- Sn7ZnO8 in Amm2, Pb substituting for Sn (site 2 of 5), 1 in 14: rVV10 substitution energy 0.38 eV
- AlGa3PAs2Sb in P1, no. 1: DFT-HSE06 calculated band gap 1.43 eV
- TaVSi2As2 in P4mm, no. 99: DFT-r2SCAN lattice constant a 3.447 Å, lattice constant c 7.662 Å, density 7.985 g/cm³, mean distance to the nearest neighbour 2.560 Å, mean distance from As to its 9 nearest neighbours 2.809 Å
- Fr2TaOCl5 in I4mm: HISS calculated band gap 4.86 eV
- Sr2ZnPBi in Cmc21, no. 36, (110)-oriented surface, slab thickness = 8.5 Å: DFT-HSE06 ionization potential 2.81 eV
- TaNbW4Mo2 in P-4m2: SevenNet-l3i5 (machine-learned potential) energy of formation -0.13 eV per atom
- scandium bromide (ScBr3), selenium on the bromine site (Se_Br) in a sheet, doped with 4.17% selenium: DFT (LDA) net spin moment of the cell 1 μB, largest spin moment on one atom 0.346 μB
- Sr4RuFeO8 in Cmmm, no. 65, neutral oxygen self-interstitial (O_i), vs. pure elements, 28 atoms/cell: DFT-HSE06 (remark: doubtful: it includes the strain energy of another functional's geometry) defect formation energy 0.57 eV
- Ni3In4 in C2/m, no. 12: DFT-r2SCAN energy of formation -0.13 eV per atom
- Pt5Ge2 in C2/c, no. 15: DFT-PBEsol density of states within about 0.4 eV of the Fermi level 0.497 states/eV per atom, shear modulus (Hill average) 52.29 GPa, Young's modulus (Hill average) 143.9 GPa, Poisson's ratio (Hill average) 0.377, longitudinal speed of sound in a polycrystal 3.970 km/s, transverse speed of sound in a polycrystal 1.767 km/s
- Co3PtPd in R3m, (11-20) surface, 9.2 Å film: optPBE-vdW net moment 1.20 μB per atom
- CdHg4SeTe4 in Imm2, no. 44: HISS calculated smallest direct gap 0.410 eV
- pyrite palladium pernitride, (001)-oriented surface, slab thickness = 7.3 Å: DFT-PBEsol mean distance to the nearest neighbour 1.495 Å, distance between the film's outermost nuclei 5.984 Å, shortest distance between two atoms 1.221 Å
- Ti4Ru8Sn3Ge in Pm-3m, no. 221: PET-MAD-S 1.6 (machine-learned potential) transverse speed of sound in a polycrystal 3.581 km/s, elastic Debye temperature 480.3 K
- RbBrCl2 in P63/mmc, no. 194, selenium on the bromine site (Se_Br), site fraction 1/8: SCAN+rVV10 (remark: doubtful: it includes the strain energy of another functional's geometry) substitution energy 1.40 eV
- Y5Ir2Sb in I4/mcm, La substituting for Y (3-fold site), 10% La: DFT-HSE06 density of states within about 0.4 eV of the Fermi level 0.673 states/eV per atom